DFT results

Within MACE-MPA-0 (machine-learned potential), ScZnInO4 (R3m, no. 160) (remark: without LO-TO splitting) is found to have a highest zone-center phonon frequency of 561 cm-1.
Within PBE+D3(BJ), InTlAlAs3 (Cm, no. 8) is found to have a volume of 27 Å³/atom.
Sr3HfTiO7 (I4mm, no. 107) ((110)-plane biaxial strain: +2%, cell clamped out of plane) was studied in DFT (PBEsol), where its hole mass (harmonic mean over directions) equals 1.439 m_e, its energy relative to the unstrained cell equals 10.63 meV/atom and its mean in-plane stress, positive in tension equals 6.237 GPa.
Within rev-vdW-DF2, Sn2SeTe3 (Imm2, no. 44) is found to have a formation energy of -0.1 eV/atom.
ZnTeO4 (F-43m, no. 216) was studied in DFT (PBEsol), where its static dielectric constant equals 6.
CoAgCu3 (I4mm) (+0.8% biaxial strain in the (001) plane) was studied in DFT (PBEsol), where its net magnetic moment equals 0.3 μB/atom.
HfZrCo6B (P4mm, no. 99) was studied in SevenNet-0 (machine-learned potential) (remark: doubtful: it relaxed to a cell whose proportions differ from the given one's by over 8%), where its lowest optical phonon at the zone centre (negative if imaginary) equals 85.18 cm⁻¹.
ScGa3N4 (Pm) was studied in DFT (PBEsol), where its volume equals 12 Å³/atom.
Within MACE-MPA-0 (machine-learned potential), Rh3Ag3Sb2 (P4mm, no. 99) is found to have a volume of 17 Å³/atom.
Within PBE+D3(BJ), AuHO (Aem2) (-2.4% biaxial strain in the (100) plane, other dimensions held) is found to have a mean distance to the nearest neighbour of 1.363 Å, a shortest distance from H to its first shell of neighbours of 0.989 Å and a longest distance from H to its first shell of neighbours of 0.989 Å.
Within DFT (PBEsol), chalcopyrite ZnGeP2 (I-42d) is found to have a hole mass (harmonic mean over directions) of 0.185 m_e and a melting point of 1032 K. In the lab, ZnGeP2 (I-42d) shows a hole mass of 0.5 m_e (chalcopyrite) and a melting point of 1025 °C (chalcopyrite).
Within HSE06+D3(BJ)-ATM, In2AlSb3 (Imm2, no. 44) is found to have a calculated smallest direct gap of 0.966 eV.
Hg2SSe (Amm2, no. 38) was studied in rev-vdW-DF2, where its volume equals 24 Å³/atom.
Ba2Fe4S3Se3 (Amm2, no. 38) was studied in WC (remark: doubtful), where its volume equals 20 Å³/atom.
Within PET-OMat-S+D3(BJ) (machine-learned potential), AuBiCl4 (C2/m, no. 12) (remark: without LO-TO splitting) is found to have a highest zone-center phonon frequency of 241 cm-1.
Hf3CN2 (P-3m1) (+0.8% biaxial strain in the (0001) plane) was studied in DFT (PBE), where its strain normal to the (0001) plane equals -0.498 %.